{"compound": "TiO2 in the rutile structure with Ti partially replaced by Mg and Ta (1 and 2, respectively, in 8 formula units)", "system": "stress-free Imm2 phase, lowest-energy configuration sampled, parent rutile axes ordered a ≤ b", "method": "DFT-LDA", "remark": "not checked against measurements; functionals disagree on how polar it is; undoped rutile TiO2 comes out much too soft; includes local shifts around the defects", "mean polar displacement of Ti along a [Å]": 0.013, "mean polar displacement of Ti along b [Å]": 0.013, "mean polar displacement of Ti along c [Å]": 0.000}